Simulation summary

Crystal, Symmetry, System, Theory, Remark, Result
Ru₂Si, Pnma, "isolated [010] wire in vacuum, 0.79 nm in diameter,, Ru₁₀Si₅ per period, 15 atoms in total", RPBE on rescaled r²SCAN geometries, functionals differ widely on its moments, maximum atomic magnetic moment 0.88 μB; min. on-site moment μ_min (negative if antiparallel to μ_max) -0.03 μB; signed sum of atomic magnetic moments in the 15-atom cell 3.24 μB
In₂O₃ in the Ia-3 structure with 3.12% substitution of In by As (9.5×10²⁰ cm⁻³), -, "ordered neutral dopants, site CN = 6 (O neighbors), undoped-host lattice (r2SCAN), site sym. 1, w/o SOC", LAK on r²SCAN geometries, "not checked against measurements; another form is close in energy, and other methods may prefer it", "calculated band center of the lowest impurity band in the band gap, measured from the valence band maximum 0.07 eV; calculated E_min(IB) − E_VBM for the lowest in-gap impurity band 0.06 eV; calculated upper band edge of the lowest dopant band within the bandgap, referenced to the VBM 0.090 eV; lowest in-gap IB filling 100 %; percentage of the lowest impurity band in the gap residing on As 0.0 %; weight on As neighbor sites of the lowest-lying impurity band in the gap 29 %"